compound, case, theory, remark, "ΔE_vac(doped) − ΔE_vac(undoped), both taken as the originally higher-E_vac face minus the originally lower one [eV]"
free-standing (101) slab of tetragonal (P42/nmc) HfO2 with 6 cation layers, "indexed on a 3.6 × 3.6 × 5.2 Å cell, with 2 H2O taken up on each face, doped with 2 La for Hf and 1 O vacancy per 45 Å² cell, dopants in the outermost cation layer at the face with the lower vacuum level before doping", r2SCAN+rVV10, not checked against measurements; includes the doped film's leaving its phase; includes a lasting rearrangement of the host; sensitive to the arrangement of H, 2.39
isolated slab with 6 metal-atom layers built from bulk P21/c Hf0.5Zr0.5O2 in the (-111) orientation, "Hf and Zr in alternate planes, with 2 H2O taken up on each face, doped with 2 N for O and 1 O vacancy per 44 Å² cell, dopants in the second cation layer at the face with the higher vacuum level before doping", r2SCAN on r2SCAN+rVV10 geometries, not checked against measurements; sensitive to the arrangement of H, 0.21